Simulation summary

Calculations on Al₆N₄PAs (#156) with DFT-r2SCAN yield an electronic density of states near the Fermi level (within about 0.4 eV) of 0.072 states/eV per atom.
With r2SCAN+D3(BJ), we obtain for ZrSn₃Se₈ (#10) (at the lattice parameters of VSn₃Se₈) an electronic density of states near the Fermi level (within about 0.4 eV) of 0.203 states/eV per atom.
Calculations on PdPtSn₂ (#31) with DFT-PBEsol yield an electronic density of states near the Fermi level (within about 0.4 eV) of 0.270 states/eV per atom, a highest Γ-point phonon frequency of the simulation cell of 193.4 cm^-1 and an enthalpy of mixing ΔH_mix from the Pnma end members PdSn and PtSn of -11.59 meV atom⁻¹.
With WC, we obtain for Ti₃RuCoCu (#99) an electronic density of states near the Fermi level (within about 0.4 eV) of 0.944 states/eV per atom.
Calculations on Cu₄SnPbS₆ (#8) with r2SCAN+rVV10 yield an electronic density of states near the Fermi level (within about 0.4 eV) of 0.392 states/eV per atom.
With DFT-r2SCAN, we obtain for Nb₃V₃Ir₂ (#155) an electronic density of states near the Fermi level (within about 0.4 eV) of 0.768 states/eV per atom, a highest Γ-point phonon frequency of the simulation cell of 327.2 cm^-1 and an enthalpy of mixing ΔH_mix from the Pm-3n end members Nb₃Ir and V₃Ir of 48.35 meV atom⁻¹.
Calculations on ordered Hf₀.₅Zr₀.₅SnSe₄ (#2) with r2SCAN+D3(BJ) yield an electronic density of states near the Fermi level (within about 0.4 eV) of 0.217 states/eV per atom, a highest Γ-point phonon frequency of the simulation cell of 244.3 cm^-1 and an enthalpy of mixing ΔH_mix from the C2/m end members ZrSnSe₄ and HfSnSe₄ of 0.162 meV atom⁻¹.
With DFT (LDA), we obtain for MgFe₂O₃ (#71) an electronic density of states near the Fermi level (within about 0.4 eV) of 0.461 states/eV per atom, a spin polarization around the Fermi energy of -70.66 % and a largest local magnetic moment (spin contribution) of 3.356 μ_B.
With DFT (LDA), we obtain for In2NSb (P3m1) (remark: doubtful) an electronic density of states near the Fermi level (within about 0.4 eV) of 0.383 states/eV per atom.
Calculations on Cu3Co (Pm-3m) with DFT-PBEsol yield an electronic density of states near the Fermi level (within about 0.4 eV) of 1.242 states/eV per atom, a spin polarization around the Fermi energy of -69.19 %, a highest Γ-point phonon frequency of the simulation cell of 280.4 cm^-1 and a largest local magnetic moment (spin contribution) of 1.329 μ_B.
Calculations on 1T-TaTe₂ (#164) with rVV10 yield an electronic density of states near the Fermi level (within about 0.4 eV) of 0.588 states/eV per atom and a highest Γ-point phonon frequency of the simulation cell of 203.7 cm^-1.
With DFT-r2SCAN, we obtain for LiAu (#123) (m/n superlattice, m = 3, n = 3) an electronic density of states near the Fermi level (within about 0.4 eV) of 0.254 states/eV per atom.
With TM, we obtain for Sr₂CaNi₃Si₆ (#12) an electronic density of states near the Fermi level (within about 0.4 eV) of 0.359 states/eV per atom.
With BLYP, we obtain for RbKIn2PbSn (Imm2) (remark: doubtful) an electronic density of states near the Fermi level (within about 0.4 eV) of 0.390 states/eV per atom.
Calculations on Sc₂PN (#123) with DFT-HSE06 yield an electronic density of states near the Fermi level (within about 0.4 eV) of 0.041 states/eV per atom and a highest Γ-point phonon frequency of the simulation cell of 465.6 cm^-1.
Calculations on Ba2CuPdSn6 (Amm2) with DFT-HSE06 yield an electronic density of states near the Fermi level (within about 0.4 eV) of 0.302 states/eV per atom, a highest Γ-point phonon frequency of the simulation cell of 170.0 cm^-1 and an enthalpy of mixing ΔH_mix from the I4mm end members BaPdSn₃ and BaCuSn₃ of -1.922 meV atom⁻¹.